{"formula": "OH-terminated amorphous HfO₂ (6.7 OH nm⁻²)", "case": "reaction O-H* + HfCl4 → O-HfCl3* + HCl at a full inhibitor layer of 1,2-ethanedithiol (bound by ethanedithiol + OH* → C2H5S2* + H2O; 3.3 per nm²), less one molecule per cell,, 1.19 nm² surface unit cell", "xc": "r2SCAN+rVV10", "remark": "an unconfirmed saddle; one patch of a glass that a learned potential made", "transition-state Bader charge of the reacting O atom [e]": -1.34, "transition-state Bader charge of the reacting H atom [e]": 0.45, "transition-state Bader charge of the reacting Hf atom [e]": 2.48, "transition-state Bader charge of the reacting Cl atom [e]": -0.53}
{"formula": "Co(0001) (clean surface)", "case": "bis(cyclopentadienyl)ruthenium adsorbed, 0.84 nm² surface unit cell", "xc": "rev-vdW-DF2//r2SCAN+rVV10", "remark": "this method missed its lab check on desorption; crowded by its periodic images; the adsorbed molecule has a nearly broken bond", "adsorption energy for molecular (undissociated) adsorption, negative if favourable [eV]": -1.27}
{"formula": "Ru(0001) (clean surface)", "case": "bis(cyclopentadienyl)cobalt adsorbed on a full inhibitor layer of aniline (bound by aniline → C6H6N* + ½ H2; 1.9 per nm²), less one molecule per cell,, 1.57 nm² surface unit cell", "xc": "r2SCAN+rVV10", "remark": "not checked against measurements", "adsorption energy for molecular (undissociated) adsorption, negative if favourable [eV]": -1.57}
{"formula": "bare cubic TaN(100), distorted", "case": "reaction SiMe3(NMe2) → SiMe3* + NMe2* (SiMe3(NMe2) = (dimethylamino)trimethylsilane), 1.54 nm² surface unit cell", "xc": "r2SCAN+rVV10", "remark": "not checked against measurements; a structure isn't fully relaxed; the ideal slab's distortion is peculiar to this cell", "E(adsorbed products) − E(separated reactants) [eV]": -1.56}
{"formula": "Mo(110) (clean surface)", "case": "reaction MoO2Cl2 → MoO2Cl* + Cl* at a full inhibitor layer of benzenethiol (bound by PhSH → C6H5S* + ½ H2; 2.0 per nm²), 1.54 nm² surface unit cell", "xc": "rev-vdW-DF2//r2SCAN+rVV10", "remark": "not checked against measurements; the inhibitors move aside, over an unknown barrier", "ΔE‡ relative to the separated reactants [eV]": -1.58, "E_TS − E_IS, with the adsorbed state as initial state (IS) [eV]": 0.39, "E(adsorbed products) − E(separated reactants) [eV]": -2.82}
{"formula": "W(110) (clean surface)", "case": "reaction Mo(C6H6)2 → C12H11Mo* + H* (by C-H scission) at a full inhibitor layer of butanethiol (bound by BuSH → C4H9S* + ½ H2; 6.1 per nm²), less one molecule per cell,, 10 Pa gas pressure, 1.48 nm² cell", "xc": "transition-state theory on rev-vdW-DF2//r2SCAN+rVV10", "remark": "not checked against measurements; from a constrained structure, not a true saddle; the inhibitors move aside, over an unknown barrier; the reference layer relaxed to a lower form; the top may be a constrained point on the way into the layer; with estimated vibrations", "log k (base 10, k in s⁻¹) for the surface reaction from the adsorbed state at 250 °C": -3.6, "log10 of the back-reaction rate constant in s⁻¹ at 250 °C": 8.4}
{"formula": "amorphous SiO2 with 4.1 OH per nm²", "case": "reaction RuCpEt(CO)2 → Ru(C5H5)Et(CO)* + CO (RuCpEt(CO)2 = dicarbonyl(cyclopentadienyl)(ethyl)ruthenium) at a full inhibitor layer of acetic acid (bound by AcOH + OH* → C2H3O2* + H2O; 3.4 per nm²), 1.45 nm² cell", "xc": "optB88-vdW//r2SCAN+rVV10", "remark": "not checked against measurements; one patch of a glass that a learned potential made; the slab has a lower form", "E(adsorbed products) − E(separated reactants) [eV]": 1.14}
{"formula": "Si0.5Ge0.5(100), with OH on each dimer's Si and H on its Ge, on alternate sides of the row", "case": "reaction MoCl5 → MoCl4* + Cl* (opening one of the surface's Si-Ge bonds), 1.22 nm² cell", "xc": "r2SCAN+rVV10", "remark": "not checked against measurements; one random arrangement of the alloy", "reaction energy from the separated reactants to the adsorbed products, with the surface annealed [eV]": -1.99}
{"formula": "amorphous Si3N4 with 4.3 NH2 and 4.3 NH per nm², carrying the product of N-H* + Ru(acac)2(CO)2 → N-Ru(acac)(CO)2* + Hacac", "case": "H2 adsorbed, 2.33 nm² surface unit cell", "xc": "transition-state theory on optB88-vdW//r2SCAN+rVV10", "remark": "not checked against measurements; one patch of a glass that a learned potential made; the precursor's own reaction is doubtful; the slab has a lower form", "log10 of the rate coefficient for molecular desorption in s⁻¹ at 150 °C": 12.6}
{"formula": "Cu(111) (clean surface)", "case": "reaction Hf(MeCp)2Me2 → Hf(MeCp)2Me* + Me* (Hf(MeCp)2Me2 = dimethylbis(methylcyclopentadienyl)hafnium) at a full inhibitor layer of butanethiol (bound by BuSH → C4H9S* + ½ H2; 6.1 per nm²), 10 Pa gas pressure, 1.48 nm² cell", "xc": "transition-state theory on r2SCAN+rVV10", "remark": "not checked against measurements; a higher saddle may lie on the way; a product has no bond to the surface, and might desorb; a surface atom is drawn up, over an unknown barrier; from a constrained structure, not a true saddle; the top may be a constrained point on the way into the layer; with estimated vibrations", "log10 of the back-reaction rate constant in s⁻¹ at 250 °C": 0.3}
{"formula": "TiN(111), with a full layer of O in the places of the next N, and H on one O in three", "case": "reaction O-[C6H11]* + Ru(EtCp)2 → O-Ru(EtCp)* + [C6H11]EtCp (Ru(EtCp)2 = bis(ethylcyclopentadienyl)ruthenium) at a full inhibitor layer of 3-hexyne (bound by hexyne + H* → C6H11*; 3.1 per nm²), less one molecule per cell,, 1.62 nm² cell, gas at 10 Pa", "xc": "transition-state theory on optB88-vdW//r2SCAN+rVV10", "remark": "not checked against measurements; a surface atom is drawn up, over an unknown barrier; from a constrained structure, not a true saddle; other bonds change too; the final products' energy is unknown; with estimated vibrations", "log10 of the net turnover frequency in s⁻¹ at 150 °C, neglecting competing reactions": -54.1, "log10 of the net turnover frequency in s⁻¹ at 250 °C, neglecting competing reactions": -44.0, "log10 of the net turnover frequency in s⁻¹ at 350 °C, neglecting competing reactions": -37.0}
{"formula": "amorphous Al2O3 with 7.2 OH per nm²", "case": "reaction O-[C3H9Si]* + AlMe2(OiPr) → O-AlMe(OiPr)* + [C3H9Si]Me (AlMe2(OiPr) = isopropoxodimethylaluminium) at a full inhibitor layer of (dimethylamino)trimethylsilane (bound by SiMe3(NMe2) + H* → SiC3H9* + C2H7N; 2.7 per nm²), 1.11 nm² cell, gas at 10 Pa", "xc": "transition-state theory on rev-vdW-DF2//r2SCAN+rVV10", "remark": "not checked against measurements; one patch of a glass that a learned potential made; the slab has a lower form; with estimated vibrations", "log10 of the net turnover frequency in s⁻¹ at 150 °C, neglecting competing reactions": -10.2, "log10 of the net turnover frequency in s⁻¹ at 250 °C, neglecting competing reactions": -9.2, "log10 of the net turnover frequency in s⁻¹ at 350 °C, neglecting competing reactions": -8.4}
{"formula": "hydroxylated monoclinic ZrO2(-111), with 4.5 bridging OH per nm²", "case": "tricarbonyl(trimethylenemethane)ruthenium adsorbed on a full inhibitor layer of ethanol (bound by EtOH + OH* → C2H5O* + H2O; 4.5 per nm²), 1.33 nm² cell", "xc": "transition-state theory on HSE06-D3(BJ)//r2SCAN+rVV10", "remark": "not checked against measurements; with estimated vibrations", "molecular desorption activation energy from the local Arrhenius slope at 250 °C [eV]": 0.53, "log10 of the rate coefficient for molecular desorption in s⁻¹ at 150 °C": 11.5, "log10 of the rate coefficient for molecular desorption in s⁻¹ at 250 °C": 12.7}
{"formula": "Pt(111) (clean surface)", "case": "MoO2Cl2 adsorbed on a full inhibitor layer of butylphosphonic acid (bound by BuPO3H2 → PC4H10O3* + ½ H2; 4.8 per nm²), 1.67 nm² surface unit cell", "xc": "transition-state theory on r2SCAN+rVV10", "remark": "not checked against measurements; with estimated vibrations", "molecular desorption activation energy from the local Arrhenius slope at 400 °C [eV]": 0.71, "log10 of the pre-exponential for desorption of the adsorbed molecule without reaction, in s⁻¹, at 400 °C": 17.4, "log10 of the rate coefficient for molecular desorption in s⁻¹ at 250 °C": 10.5, "log10 of the rate coefficient for molecular desorption in s⁻¹ at 400 °C": 12.1, "log10 of the rate coefficient for molecular desorption in s⁻¹ at 550 °C": 13.0}
{"formula": "NiAl(110) (clean surface)", "case": "reaction MoOCl4 → MoOCl3* + Cl*, 0.92 nm² surface unit cell", "xc": "RPBE//r2SCAN+rVV10", "remark": "not checked against measurements", "E(adsorbed products) − E(separated reactants) [eV]": -1.29}
{"formula": "TiC(100) (clean surface)", "case": "tricarbonyl(2,3-dimethylbutadiene)ruthenium adsorbed, 10 Pa gas pressure, 1.21 nm² cell", "xc": "transition-state theory on rev-vdW-DF2//r2SCAN+rVV10", "remark": "not checked against measurements", "log10 of the equilibrium site occupancy (fraction of sites) by the intact molecule at 250 °C, neglecting reactions": -0.9}